| Formula | Space group | Method | Result |
|---|---|---|---|
| Rb2PbHgBr6 | Fm-3m | r2SCAN+rVV10 | maximum eigenvalue of the hole effective-mass tensor 0.44 m₀; energy separation to the next band at the valence band maximum 1.10 eV; smallest splitting between the lowest and next conduction bands near the conduction band minimum 3.64 eV; minimum splitting between the top two valence bands near the VBM 1.00 eV; abs(Ec↑ − Ec↓) 0.00 eV; energy separation between the VBM and the opposite-spin valence band edge 0.00 eV |
| Pb4OSe3 | P21/m | hybrid DFT (HSE06) | calculated smallest valence-to-conduction band separation at the same k-point 1.02 eV |